With rev-vdW-DF2, we obtain for Al(N(CH3)2)2Cp adsorbed on Al-terminated RuAl(100) (remark: this method missed its lab check on binding energies) a ΔG_ads (harmonic approximation, 200 °C, 10 Pa) of -1.44 eV, a ΔG_ads (harmonic approximation, 300 °C, 10 Pa) of -1.08 eV and a ΔG_ads (harmonic approximation, 400 °C, 10 Pa) of -0.72 eV.